* polar Pca2₁ phase of ZrO2 with 12.5 cat.% Nb and N on 6.25% of anion sites, zero external stress, random alloy modelled by one Zr28Nb4O60N4 SQS: HSE06 on r2SCAN+rVV10 geometries (remark: not checked against measurements) calculated bandgap (counting any defect levels) 3.91 eV
* glassy InGaZnO4, O atom (of a hydroxyl; neighbours Ga at 1.89 Å (which has 4 O), In at 2.25 Å (6 O); H at 0.987 Å; 0.99 Å from the defect) at interstitial H (charge -1; as a hydroxyl; nearest metals Ga at 2.5 Å, Ga at 2.7 Å, In at 2.8 Å, Ga at 3.2 Å and Zn at 3.2 Å): LAK on r2SCAN geometries (remark: such values missed their lab check; a learned potential made the glass; it may ionize in a larger cell; metals trap two of the electrons, and in HSE06 such forms are almost never as stable as charge +1; includes a lasting rearrangement of the glass) ¹⁷O NMR quadrupolar coupling parameter C_Q 5.43 MHz, asymmetry parameter of the nuclear quadrupole interaction 0.86